La2Fe2CSi2 (No. 12) | GGA-PBEsol | density of states N(E) averaged over approximately EF ± 0.2 eV: 0.438 states/eV per atom
WIr2Co (Amm2) | MS-B86bl | volume: 13.5 A^3/atom
elpasolite Cs2KCoF6 | MACE-MPA-0 (machine-learned potential) | volume: 20.7 A^3/atom
K2CdGe (Cmcm) | DFT-LDA (remark: without LO-TO splitting) | highest Γ-point phonon frequency: 234 1/cm
Cd4S3Te (C2/c) | PET-OMat-S (machine-learned potential) | lowest zone-center optical phonon frequency (negative if imaginary): -39.81 1/cm
Pb4SnSe2Te3 (No. 166), (0001) in-plane biaxial strain of +2.25% | CHGNet 0.3.0 (machine-learned potential) | elastic strain energy: 1.902 meV/atom | direction-averaged in-plane stress σip (positive for tension): 0.438 GPa
In3Ga2P5 (No. 119) | GGA-PBEsol | enthalpy of formation: -0.26 eV/atom
MoTiSSe3 (No. 6) | PBEsol+DMFT | calculated band-gap energy: 0.00 eV
Cd3STe2 (No. 44) | N12-SX | calculated minimum direct energy gap: 1.423 eV
Hf6GeAs2 (P3) | r²SCAN | E_rel (reference: P-62m ordering, 50% unlike pairs): 2.365 meV/atom
Au2Cu3NiGa2 (No. 38) | GGA-PBEsol | bulk modulus: 158 GPa
Sn2TiO4 (No. 135), -1.5% strain applied along the [110] axis | mBEEF | mh* (harmonic average over directions): 0.882 m_0
La2NBi (No. 129) | PBEsol+SOC | density of states N(E) averaged over approximately EF ± 0.2 eV: 0.144 states/eV per atom
Pd6AuAg (P4/mmm) | WC (remark: doubtful) | density of states N(E) averaged over approximately EF ± 0.2 eV: 1.080 states/eV per atom
La2GeBr2 (No. 164) | evGW0@r2SCAN | calculated band-gap energy: 0.69 eV
In2Al6As6BiSb (No. 8) | MACE-MPA-0+D3(BJ) (machine-learned potential) | volume: 25.8 A^3/atom
AlInB8P6Sb4 (No. 6), +2% strain along the [010] axis, no transverse cell relaxation | PET-OMat-S (machine-learned potential) | elastic strain energy: 3.775 meV/atom | uniaxial stress σ (positive in tension): 3.639 GPa
Li4FeN2 (No. 71) | optB86b-vdW | net magnetization: 0.32 μB per atom
AgCuBi2O2Se2 (No. 115) | HSE | calculated band-gap energy: 1.12 eV
C3H3BrN2O3 (No. 11), (001) in-plane biaxial strain of +1% | HSE06+D3 | calculated minimum direct energy gap: 4.341 eV | elastic strain energy: -0.149 meV/atom | direction-averaged in-plane stress σip (positive for tension): 0.150 GPa
C11H13ClN2O (No. 2), +1.5% strain applied along the [100] axis | DFT-LDA | calculated minimum direct energy gap: 3.240 eV
YZnAl (No. 44), in the YZnGa lattice | GGA-PBEsol | calculated band-gap energy: 0.00 eV
CsMnCl3 (No. 221) | GGA-PBEsol (remark: doubtful) | electron effective mass: 3.71 m_0
MgCd4S3Te2 (R3m), on the lattice of MgZn4S3Te2 | GGA-PBEsol (remark: doubtful: the gap is so narrow that the bands may be inverted) | electron effective mass: 0.13 m_0
CsFeSb (No. 129), pressure: 4 GPa | mBEEF | net magnetization: 0.00 μB per atom
AlBNP (No. 12), pressure: 5 GPa | vdW-DF2 | volume: 13.3 A^3/atom
NiCoSe3 (No. 36) | GGA-PBEsol | volume: 16.0 A^3/atom
Au2AsPS8 (P-4) | GGA-PBEsol | density ρ: 4.883 g/cc | nearest-neighbor distance averaged over all atoms: 2.190 Å | lattice parameter a: 6.790 Å | unit-cell parameter c: 5.579 Å | mean radius of the first coordination shell around the sulfur site: 2.157 Å
Ga8Te3Se (No. 38) | GGA-PBEsol | density of states N(E) averaged over approximately EF ± 0.4 eV: 0.298 states/eV per atom
RbYIn2Br6 (No. 146) | WC | calculated band-gap energy: 3.24 eV
Sr2SiO4 (I4/mmm) | GLLB-SC | calculated minimum direct energy gap: 8.204 eV
MgHg2S3 (Cm) | HSE | enthalpy of formation: -0.68 eV/atom